Simulation summary

r²SCAN0 gives As1 B2 P1 (P-4m2) (remark: doubtful: it includes the strain energy of another functional's geometry) an alloy formation enthalpy from the F-43m parent compounds BP and BAs of 15.32 meV per atom.